Ru(0001), with a quarter layer of O in hcp hollows (2×2), surface Ru atom (bonded to O and 9 Ru, and to Se of the adsorbate; 1.1 Å below the adsorbate-free surface's top heavy atom; one of 2 alike) beside reacted H2Se (split into HSe (on Ru) and H (on Ru)), coverage 0.99 per nm² | PBEsol ΔSCF on r²SCAN+rVV10 geometries (remark: its lab check passed, but had no case like this; other products may be lower) | Fermi-referenced Ru 3d5/2 XPS binding energy calibrated to a single measured peak 280.02 eV | ΔEB(Ru 3d5/2) relative to the substrate line 0.03 eV